Formula, Case, Functional, Remark, Hf 4f7/2 binding energy shift relative to the substrate peak [eV], Initial-state component of the Hf 4f7/2 binding energy shift with respect to the substrate line [eV], Screening component of the substrate-referenced hafnium 4f7/2 binding-energy shift [eV]
"hydroxylated monoclinic HfO2(-111), with 2.3 terminal OH and 2.3 bridging OH per nm²", "surface Hf atom (bonded to 6 O, and to O of the adsorbate; 1.6 Å below the adsorbate-free surface's top heavy atom) beside intact adsorbed O3, coverage 0.76 per nm²", r2SCAN ΔSCF on r2SCAN+rVV10 geometries, "its lab check passed, but had no case like this; less sure for a transition metal in a compound", 0.39, 0.30, 0.09